evGW@r2SCAN gives Al<sub>4</sub>As<sub>3</sub>Bi (space group No. 215) a calculated smallest valence-to-conduction band gap at the same k-point of 1.277 eV.
r2SCANh gives Cs2OsO2Cl4 (space group C2/m) a calculated smallest valence-to-conduction band gap at the same k-point of 2.985 eV.